Compound & Space group & Case & Method & Remark & Result \\
\hline
Ca$_2$PtAu(010) & P2$_1$/m & 6.6-Å-thick slab & r2SCAN+SOC & doubtful: it includes the strain energy of another functional's geometry & surface energy σ 0.9 J m⁻² \\
V$_5$Se$_4$ & I4/m & substitutional gold on the vanadium site ($\mathrm{Au_{V}}$) (12-fold site), 1-in-15 replacement & BEEF-vdW & - & density of electronic states g(E) within roughly 0.4 eV on either side of the Fermi level 0.852 states/eV per atom \\
Sb$_2$SeTe$_2$ & P$\bar{1}$ & 2D slab, layer number N = 1 & HSE06+D3 & - & CBM depth below vacuum 4.3 eV \\
SnGeSi$_4$(100) & I$\bar{4}$m2 & 4.0 Å slab, dangling bonds saturated with H & DFT (r2SCAN) & - & E$_{surf}$ with the bulk solid and H$_2$ molecules as reference states 0.198 J m⁻² \\